First-principles data

TaPd2P2 in P-3m1; PBEsol (remark: without LO-TO splitting); top optical phonon: 350 cm-1
triclinic MgBi$_4$O$_8$ in #2; PET-OMAD-S+D3(BJ) (machine-learned potential) (remark: without LO-TO splitting); top optical phonon: 546 cm-1